Computed values

Calculations on a single Co adatom on a 1-ML pseudomorphic W overlayer on Ru(0001) with transition-state theory on r²SCAN+rVV10 (remark: not checked against measurements; functionals disagree on its spin; the added element's arrangement is assumed) yield a rate per path of hopping in the easiest direction (25 °C) of 3.4e+10 s⁻¹ and a rate per path of hopping in the easiest direction (100 °C) of 8.1e+10 s⁻¹.
With LAK on r²SCAN geometries, we obtain for a Zn atom (bonded to 4 O; 3.37 Å from the defect) at an O vacancy holding one H (charge -1; as H on metal; the missing O was bonded to 1 In and 3 Zn; nearest metals In at 1.4 Å, Zn at 1.8 Å, Zn at 2.1 Å, Zn at 2.7 Å and Zn at 3.3 Å) in amorphous In-Zn-O with In:Zn = 1:3 (remark: such values missed their lab check; a learned potential made the glass; it may ionize in a larger cell; metals trap two of the electrons, and in HSE06 such forms are almost never as stable as charge +1) a quadrupole coupling C_Q of ⁶⁷Zn of 19.4 MHz.
Calculations on GeCl2 adsorbed on bare Cu(111) (coverage 1.14 per nm², intact) with rev-vdW-DF2 (remark: at best metastable, as a reacted form is lower in r2SCAN+rVV10) yield a shortest bond from adsorbate Ge to surface Cu of 2.43 Å.
Calculations on substitutional Li on the Ga site next to substitutional N on the O site in beta-gallium oxide (in its lowest form at each charge) with DFT-r2SCAN (remark: the supercell may bias an open shell's anisotropy; not checked against measurements) yield a slope of the formation energy with tensile biaxial strain in the (001) plane (charge +1, Fermi level at the valence band top) of -61 meV/% and a slope of the formation energy with tensile strain under uniaxial stress along [100] (charge +1, Fermi level at the valence band top) of -21 meV/%.
Calculations on substitutional B on the Ga site next to substitutional Zn on the Ga site in wurtzite gallium nitride [P6₃mc, hexagonal] (charge -1, C1 symmetry, local vibrational mode: the 2nd highest of 8) with DFT-r2SCAN (remark: may lie within the host's longitudinal optical band) yield a share of the mode's kinetic energy (on the defect's B) of 0.29, a share of the mode's kinetic energy (on an N 1.60 Å from the defect's B) of 0.20, a share of the mode's kinetic energy (on an N 1.67 Å from the defect's B) of 0.12, a share of the mode's kinetic energy (on a nearby N) of 0.07, a share of the mode's kinetic energy (on an N 1.70 Å from the defect's B) of 0.05 and a share of the mode's kinetic energy (on an N 1.68 Å from the defect's B) of 0.05.
Calculations on an O atom (bonded to 1 In, 1 Ga and 1 Zn; 3.29 Å from the defect) at an O vacancy (charge +2; the missing O was bonded to 2 In, 1 Ga and 1 Zn; nearest metals In at 2.0 Å, Zn at 2.1 Å, Ga at 2.3 Å, In at 2.8 Å and In at 2.8 Å) in non-crystalline InGaZnO₄ formed by cooling at 3 kelvin per picosecond with HSE06 on r²SCAN geometries (remark: such values missed their lab check; a learned potential made the glass; includes a lasting rearrangement of the glass) yield a quadrupole coupling C_Q of ¹⁷O of 5.75 MHz.
With rev-vdW-DF2, we obtain for AlCl₂(ads) on Ir(111) a net Bader charge on the adsorbate of 0.78 e, a work function change on adsorption (one adsorbate per 1.03 nm²) of 0.23 eV and a highest harmonic wavenumber of the adsorbate of 545 cm-1.
Calculations on the bimolecular gas-phase addition step BH₃ + WO₂Cl₂ → WH(O)(BH₂O)Cl₂ with CCSD(T)//ωB97X-D3(BJ) (remark: not checked against measurements; its basis overbinds saddles with such heavy atoms, so the barrier is probably too low) yield a transition-state enthalpy at 298 K (relative to the separated reactants, singlet path, step 2 of 2) of -63.3 kJ/mol.
Calculations on substitutional C on the Si site next to an interstitial H atom in β-silicon nitride (net spin 1 μB at charge -2 and 0 μB at charge -3, in a metastable form at charge -2) with DFT-HSE06 (remark: one charge is never the lowest (negative U)) yield a mass-weighted displacement ΔQ between the charge states (-2/-3) of 4.11 amu^½ Å and a largest displacement of an atom between the charge states (-2/-3) of 0.46 Å.
Calculations on an extra Ge atom in amorphous W2N (relaxed from the largest voids, mean over sites) with DFT-r2SCAN (remark: a learned potential made the glass) yield a Bader charge of Ge (at rest) of -0.14 e, a Bader volume of Ge (at rest) of 15.7 Å³, a magnetic moment of Ge (at rest) of 0.0 μB and a distance from Ge to its nearest atom (at rest) of 2.28 Å.
Calculations on the anation of [Mn(H₂O)₆]³⁺ by HO₂⁻ in aqueous medium to yield [Mn(HO₂)(H₂O)₅]²⁺ and H₂O (ligand, in any protonation state: peroxide) with ωB97M-V/SMD//B3LYP-D4 with no outer waters (remark: this method missed its lab check; the method's mean absolute error on like measurements is 8.1 log units; spin-contaminated) yield a log10 of the binding constant at 25 °C of 32.9 and a standard Gibbs energy of reaction at 25 °C of -187.7 kJ/mol.
With detailed balance with unit sticking on r²SCAN+rVV10//rev-vdW-DF2, we obtain for H₂O on the γ-TiAl(110) surface terminated by Al (remark: the same calculation in rev-vdW-DF2 missed its lab check on binding energies; the slab's lower magnetic state isn't used) a log10 of the desorption rate constant in s⁻¹ (200 °C) of 8.4, a log10 of the desorption rate constant in s⁻¹ (300 °C) of 9.4 and a log10 of the desorption rate constant in s⁻¹ (400 °C) of 10.1.
With harmonic transition-state theory on r²SCAN+rVV10//rev-vdW-DF2, we obtain for the reaction RhCp(CO)2* → Rh(cyclo[CCHCHCHCH])(CO)2* + H* on Rh(111) precovered with 3.8 NH per nm² (1.57 nm² cell) (remark: the same calculation in rev-vdW-DF2 missed its lab check on clean surfaces' barriers; the slab's lower magnetic state isn't used; may be too fast, as any rise to the separated fragments isn't counted) a log10 of the forward rate constant in s⁻¹ (200 °C) of 7.3, a log10 of the forward rate constant in s⁻¹ (300 °C) of 8.3, a log10 of the forward rate constant in s⁻¹ (400 °C) of 9.0 and a log10 of the reaction probability per collision from the gas (300 °C, if the layer doesn't block it) of 0.0.
With PBE0-D3(BJ)/SMD//B3LYP-D4, we obtain for H₂O + SiF₂(OH)(OSiF₃) → SiF₃(OH) + SiF₂(OH)₂ (in water) (undissociated molecules at 1 mol/L in pure water, no explicit solvent) (remark: checked against only a few measurements) a Gibbs energy of reaction at 25 °C of -10.4 kJ/mol.
Calculations on Sn(NMe2)4 adsorbed on bare CoSi2(111), ending in a Si-Co-Si trilayer (coverage 0.91 per nm², intact) with rev-vdW-DF2 (remark: not checked against measurements; partly dissociated, with a bond stretched by over 18%; at best metastable, as a reacted form is lower in r2SCAN+rVV10) yield an adsorption energy (negative if bound) of -3.92 eV.
With r²SCAN+rVV10, we obtain for a CuInP₂S₆ monolayer (CuInP₂S₆-type) (at -1% biaxial strain, uniform polarization reversal at fixed lattice, starting with the dipole pointing up, s is the path length over all atoms) (remark: not checked against measurements) an energy relative to the start at s = 0.27 Å of 28.3 meV per 10-atom cell, an energy relative to the start at s = 0.55 Å of 89.7 meV per 10-atom cell, an energy relative to the start at s = 0.85 Å of 153.4 meV per 10-atom cell, an energy relative to the start at s = 1.17 Å of 204.8 meV per 10-atom cell, an energy relative to the start at s = 1.42 Å of 220.1 meV per 10-atom cell and an energy relative to the start at s = 1.72 Å of 212.1 meV per 10-atom cell.
Calculations on the etch reaction NiCl2(s) + 2 CO(g) → NiCl2(CO)2(g) of bulk NiCl2 [R-3m] with rev-vdW-DF2//r²SCAN+rVV10 (remark: only r2SCAN+rVV10 has a lab check's verdict) yield an overall reaction energy per atom removed of -0.27 eV.
With CCSD(T)//ωB97X-D3(BJ), we obtain for the insertion SiF₄(g) + SiH₂(g) → SiH₂FSiF₃(g) (remark: the same calculation in ωB97M-V missed its lab check on activation energies) an activation enthalpy at 298 K (from separated reactants, singlet path) of 26.6 kJ/mol.
Calculations on Ti-doped polar orthorhombic ZrO₂ (Pca2₁) with Ti on 12.5% of cation sites (stress-free, one quasi-random Zr28Ti4O64 cell, single domain, axis 1 the long one and 3 along the polarization as counted from fluorite) with DFT (LDA) (remark: not checked against measurements; uncertain, as one strain is very soft) yield a piezoelectric constant d33 of -3.8 pm/V, a piezoelectric constant d31 of -4.0 pm/V, a piezoelectric constant d32 of -3.1 pm/V, a piezoelectric constant d15 of -4.9 pm/V and a piezoelectric constant d24 of 10.7 pm/V.
Calculations on the gas-phase dissociative electron attachment e⁻ + In(O)Me → InO + CH3⁻ with PBE0-D3(BJ)//ωB97X-D3(BJ) (remark: not checked against measurements) yield a thermochemical threshold energy at 0 K of 2.21 eV.
With DFT-PBEsol, we obtain for Hf₀.₅Zr₀.₅O₂ (polar orthorhombic, No. 29) doped with Gd and Nb on 12.5% and 12.5% of the cation sites respectively (stress-free, one quasi-random Hf12Zr12Gd4Nb4O64 cell) (remark: not checked against measurements; uncertain, as one strain is very soft) a Hill bulk modulus of 189 GPa and a Hill shear modulus of 96 GPa.
Calculations on the reaction OH* + EtSH → SEt* + H2O (surface group's replacement) on hydroxylated α-Al₂O₃(0001) with 15.3 bridging OH/nm² (1.37 nm² cell) with ωB97M-V//r²SCAN+rVV10 (remark: not checked against measurements) yield an adsorption energy before reaction (negative if bound) of -0.49 eV and a reaction energy (from the separated reactants to the separated products, at the best site found) of 1.19 eV.
With optB88-vdW//rev-vdW-DF2, we obtain for Ti(CH₂)* dissociation to Ti* + CH₂* over N/Ti-terminated TiN(100) (remark: this method puts whole depositions too far uphill) a reaction energy (each species adsorbed separately) of 1.68 eV.
Calculations on gas-phase TaCl₅(PH₃) fragmenting into TaCl₄(PH₃) and atomic chlorine with ωB97M-V//ωB97X-D3(BJ) (remark: not checked against measurements) yield a bond dissociation energy at 0 K of 3.54 eV.